First-principles data

We ran PBEsol on NbMo in P4/nmm (remark: without LO-TO splitting) and found that its maximum zone-center phonon frequency (no LO-TO splitting) is 262 cm-1.